Calculated properties

| Compound | Symmetry | System | Functional | Remark | Result | lab value |
|---|---|---|---|---|---|---|
| orthorhombic La₂O₂Cl₅ | Cmmm | - | MACE-MPA-0 (machine-learned potential) | doubtful: it relaxed to a cell whose proportions differ from the given one's by over 8% | V/N 43.3 Å³ per atom | - |
| tetragonal ordered In₂.₅Ga₀.₅Te₄ | I4̄ | +3% uniaxial strain along [001] | r²SCAN | - | V/N 33.6 Å³ per atom | - |
| monoclinic C₁₀H₁₀Br₂N₂Pd | C2/m | -3% biaxial strain in the (100) plane | LDA | doubtful | hole effective mass mh* harmonically averaged over directions 2.835 m0 | - |
| trigonal In₄Ga₂N₅As | P3m1 | - | r²SCAN+rVV10 | - | electronic DOS in a window of about ±0.4 eV centered on the Fermi energy 0.154 states/eV per atom | - |
| orthorhombic Hf₅Pd | Cmmm | +1% uniaxial strain along [100] | r²SCAN | - | electronic DOS in a window of about ±0.2 eV centered on the Fermi energy 1.137 states/eV per atom; E(ε) − E(0) 0.981 meV atom⁻¹; tension-positive uniaxial stress 1.371 GPa | - |
| cubic LiNbRhGa | F4̄3m | - | HSE06 | - | crystallographic density Dx 8.061 g/cm³; average nearest-neighbor distance 2.632 Å; a-axis length 6.078 Å; avg. NN distance at the Ga site (8 neighbors) 2.632 Å | - |
| orthorhombic H₄Hg₂P₂BrCl | Pmm2 | - | r²SCAN+D3(BJ) | doubtful | hole effective mass mh* harmonically averaged over directions 0.804 m0 | - |
| trigonal TiNb₂Si₂C₅ | P3m1 | - | r²SCAN | - | V/N 12.4 Å³ per atom | - |
| RhPtNiGa | F-43m | +1.5% biaxial strain in the (110) plane | HSE06 | - | electronic DOS in a window of about ±0.2 eV centered on the Fermi energy 0.379 states/eV per atom; DOS spin polarization near EF -68.70 %; maximum spin magnetic moment on a single atom 1.148 μ_B | - |
| orthorhombic Cu₂CdSiS₄ | Pmn2₁ | - | PBEsol0 | - | theoretical direct gap Eg,dir 2.979 eV | band gap 2.45 eV (orthorhombic) |
| TiMoTaSe6 | P3m1 | - | rVV10 | - | V/N 22.1 Å³ per atom | - |
| orthorhombic Ga₂TaSbO₈ | Cmmm | at 6 GPa | r²SCAN | - | bulk modulus 254 GPa | - |
| triclinic C₁₀H₁₂N₂O₄ | P1̄ | - | DSH | - | theoretical band gap 6.96 eV | - |
| orthorhombic In₃PAs₂ | Immm | - | RPA@r²SCAN | - | formation energy from the elements -0.08 eV/atom | - |
| CoTi2Te4 | C2/m | - | r²SCAN+rVV10 | - | electronic DOS in a window of about ±0.2 eV centered on the Fermi energy 0.726 states/eV per atom | - |
| trigonal CdHfF₆ | P3 | - | r²SCAN | doubtful: it includes the strain energy of another functional's geometry | configurational energy (R3̄ ordering taken as zero) 74.26 meV atom⁻¹ | - |